Calculated properties

Ni₂PuO₆ (space group No. 58) by r2SCAN+U -> E_form -1.5 eV/atom